When cesium gold mercury selenide (CsAuHgSe₂) (Cmme) is calculated with HSE, the calculated band gap is 2.05 eV. We ran SOGGA on HfZrRh₂Pd₂Ag₂ (Pmmm) (1 + 1 superlattice) and found that its volume is 15.6 Å³/atom. Measurements on LiTaO3 (R3c) find a formation enthalpy of -1419.2 kJ/mol, or -2.9418 eV/atom (hexagonal, 298 K). When ferroelectric LiTaO3 (R3c) is calculated with SCAN, the formation energy is -2.97 eV/atom. We ran r²SCAN on MgCdGe₂P₄ (R3m) (1 + 1 superlattice) and found that its formation energy is -0.12 eV/atom. When cerium iridium platinum silicide (Ce₂IrPtSi₂) (Imm2) (1 + 1 superlattice) is calculated with r²SCAN, the mean distance from Ir to its 3 nearest neighbours is 2.397 Å. We ran GGA-PBEsol on Ca₂LiCdGa₆ intermetallic (P-4m2) (2 + 2 superlattice) and found that its formation energy is -0.40 eV/atom. We ran PBEsol+DMFT on YPdAsP (P4/nmm) and found that its largest lasting moment of a d shell in the paramagnet is 0.048 μB, its largest instantaneous moment of a d shell is 0.780 μB and its mass enhancement of the quasiparticles is 1.023. We ran WC on niobium molybdenum arsenide (NbMoAs₂) (Imm2) (1 + 1 superlattice) (remark: doubtful: it includes the strain energy of another functional's geometry) and found that its formation energy is -0.47 eV/atom. When TaCr₂ intermetallic (Fd-3m) is calculated with MS2, the density of states within about 0.4 eV of the Fermi level is 0.954 states/eV per atom. When In2NbVO8 (Amm2) (1 + 1 superlattice) is calculated with PET-OMAD-S (machine-learned potential), the elastic Debye temperature is 379.1 K. When HfZrTeSe (Pm) (2 + 2 superlattice) is calculated with GGA-PBEsol, the formation energy is -1.00 eV/atom. When Ir3Rh3Sn2 (R-3m) (1 + 1 superlattice) is calculated with PET-OMAD-S (machine-learned potential), the volume is 15.0 Å³/atom. When rubidium gold carbide (RbAuC₂) (P4₂/mmc) is calculated with r²SCAN, the mean electron effective mass is 0.32 m_e. When CoRuNiAl intermetallic (P4/mmm) (2 + 2 superlattice) is calculated with r²SCAN (remark: doubtful: it includes the strain energy of another functional's geometry), the formation energy is -0.19 eV/atom. We ran SevenNet-0 (machine-learned potential) on zirconium chromium vanadium carbide (ZrCrV₄C₂) (C2/m) (2 + 2 superlattice) and found that its shear modulus (Hill average) is 53.76 GPa, its Young's modulus (Hill average) is 148.1 GPa, its Poisson's ratio (Hill average) is 0.378, its longitudinal speed of sound in a polycrystal is 6.440 km/s, its transverse speed of sound in a polycrystal is 2.856 km/s and its elastic Debye temperature is 422.9 K. When iridium cobalt germanide (IrCoGe) (P4/nmm) is calculated with PET-OMat-S (machine-learned potential), the volume is 13.6 Å³/atom.